Simulation summary

Cs₂Te₃ [Cmc2₁, no. 36], I replacing Te, Wyckoff site 8b, x = 0.25, y = 0.33, z = 0.85 by r²SCAN+rVV10 with HSE06 band edges (remark: further charges may be stable) → number of unpaired electrons (q = +1) 0.00, number of unpaired electrons (q = 0) 1
Cu₂Mg₂Sr₃As₄ [P3̄m1, no. 164], La replacing Sr, on the 1a site, fractional coordinates 0, 0, 0 by r²SCAN with HSE06 band edges (remark: further charges may be stable) → number of unpaired electrons (q = +1) 0.00, number of unpaired electrons (q = 0) 1
CaHfS3 [Pnma], Nb on Hf's site by r²SCAN with HSE06 band edges (remark: further charges may be stable) → number of unpaired electrons (q = +1) 0.00, number of unpaired electrons (q = 0) 1, number of unpaired electrons (q = -1) 2, number of unpaired electrons (q = -2) 3
BaHfF₆ (barium hexafluorohafnate) [Cmme, no. 67], Ba self-interstitial by r²SCAN with HSE06 band edges (remark: further charges may be stable) → number of unpaired electrons (q = +2) 0.00, number of unpaired electrons (q = +1) 1, number of unpaired electrons (q = 0) 0.00
V2O3(SeO3)2 [P21/c], V vacancy, site 4e at 0.39 0.13 0.63 by r²SCAN+rVV10 with HSE06 band edges → number of unpaired electrons (q = +3) 0.00, number of unpaired electrons (q = +2) 1, number of unpaired electrons (q = +1) 0.00, number of unpaired electrons (q = -1) 2, number of unpaired electrons (q = -2) 1, number of unpaired electrons (q = -3) 0.00
Mg₂GeSe₄ [Pnma, no. 62], Ge-on-Se antisite, 8d site (0.17, 0.52, 0.25) by r²SCAN with HSE06 band edges → number of unpaired electrons (q = +3) 1, number of unpaired electrons (q = +2) 0.00, number of unpaired electrons (q = 0) 2, number of unpaired electrons (q = -1) 1, number of unpaired electrons (q = -2) 0.00
RbCs₂Ge₂Br₇ [C2/m, no. 12], vacant Br site, Wyckoff site 2b, x = 0, y = 0.5, z = 0 by r²SCAN+rVV10 with HSE06 band edges (remark: further charges may be stable) → number of unpaired electrons (q = +1) 0.00, number of unpaired electrons (q = 0) 1, number of unpaired electrons (q = -1) 0.00
anorpiment (As2S3) [P-1], S on As's site, site 2i at 0.19 0.83 0.16 by r²SCAN+rVV10 with HSE06 band edges → number of unpaired electrons (q = +1) 0.00, number of unpaired electrons (q = 0) 1, number of unpaired electrons (q = -1) 0.00
β-calcium tetraborate, C replacing O, Wyckoff site 4b, x = 0.23, y = 0.86, z = 0.66 by r²SCAN with HSE06 band edges (remark: further charges may be stable) → number of unpaired electrons (q = +4) 0.00, number of unpaired electrons (q = +2) 0.00, number of unpaired electrons (q = +1) 1, number of unpaired electrons (q = 0) 0.00, number of unpaired electrons (q = -1) 1, number of unpaired electrons (q = -2) 0.00
SnTiCa₂Si₂O₁₀ [P1̄, no. 2], P replacing Si by r²SCAN with HSE06 band edges (remark: further charges may be stable) → number of unpaired electrons (q = +1) 0.00, number of unpaired electrons (q = 0) 1
SiSeS [C2/m, no. 12], F replacing Se by r²SCAN+rVV10 with HSE06 band edges → number of unpaired electrons (q = +1) 0.00, number of unpaired electrons (q = 0) 1, number of unpaired electrons (q = -1) 0.00
Bi₆ZnO₁₅P₂ [C2, no. 5], Zn-on-Bi antisite, 4c site (0.03, 0.54, 0.74) by r²SCAN with HSE06 band edges → number of unpaired electrons (q = +2) 1, number of unpaired electrons (q = +1) 0.00, number of unpaired electrons (q = -1) 0.00
Cu2S [P43212], S vacancy by r²SCAN with HSE06 band edges → number of unpaired electrons (q = 0) 0.00, number of unpaired electrons (q = -1) 1
MgSeO₄ (magnesium selenate) [Cmcm, no. 63], Al replacing Mg by r²SCAN with HSE06 band edges → number of unpaired electrons (q = +1) 0.00, number of unpaired electrons (q = 0) 1, number of unpaired electrons (q = -1) 0.00
AlF3 [Cmcm], interstitial Al by r²SCAN with HSE06 band edges → number of unpaired electrons (q = +3) 0.00, number of unpaired electrons (q = +1) 0.00, number of unpaired electrons (q = 0) 1
Al₂Mg₂Se₅ [P3̄m1, no. 164], Se-on-Al antisite by r²SCAN+rVV10 with HSE06 band edges (remark: further charges may be stable) → number of unpaired electrons (q = 0) 1, number of unpaired electrons (q = -1) 0.00, number of unpaired electrons (q = -3) 0.00
CaSiB₂O₆ [R3̄, no. 148], Li replacing Ca by r²SCAN with HSE06 band edges (remark: further charges may be stable) → number of unpaired electrons (q = 0) 1, number of unpaired electrons (q = -1) 0.00
MgSr₂BaSi₂O₈ [P3̄m1, no. 164], Eu replacing Sr by r²SCAN with HSE06 band edges (remark: Its formation energy is below zero at every Fermi level, so either the crystal takes up this defect in bulk, or a competing phase that would limit it isn't listed) → number of unpaired electrons (q = +1) 6, number of unpaired electrons (q = 0) 7
Aurivillius-phase strontium bismuth tantalum oxide [Cmc2₁, no. 36], vacant Ta site by r²SCAN with HSE06 band edges → number of unpaired electrons (q = +1) 0.00, number of unpaired electrons (q = 0) 1, number of unpaired electrons (q = -1) 2, number of unpaired electrons (q = -2) 1, number of unpaired electrons (q = -3) 0.00, number of unpaired electrons (q = -5) 0.00
NaRbS [P4/nmm, no. 129], vacant S site by r²SCAN+rVV10 with HSE06 band edges (remark: further charges may be stable) → number of unpaired electrons (q = +2) 0.00, number of unpaired electrons (q = +1) 1, number of unpaired electrons (q = 0) 0.00
C₆H₂PO₂F₅ [P2₁, no. 4], vacant F site, on the 2a site, fractional coordinates 0.21, 0.46, 0.24 by r²SCAN+rVV10 with HSE06 band edges → number of unpaired electrons (q = 0) 1, number of unpaired electrons (q = -1) 0.00
CaBaTe₄ [P4/nbm, no. 125], Se replacing Te by r²SCAN+rVV10 with HSE06 band edges → number of unpaired electrons (q = 0) 0.00, number of unpaired electrons (q = -1) 1
In2TeO6 [P321], Cr on In's site, site 3f at 0.71 0 0.5 by r²SCAN with HSE06 band edges (remark: further charges may be stable) → number of unpaired electrons (q = +2) 1, number of unpaired electrons (q = +1) 2, number of unpaired electrons (q = 0) 3
Si (elemental silicon), substitutional Mo by r²SCAN with HSE06 band edges (remark: further charges may be stable) → number of unpaired electrons (q = 0) 2, number of unpaired electrons (q = -1) 1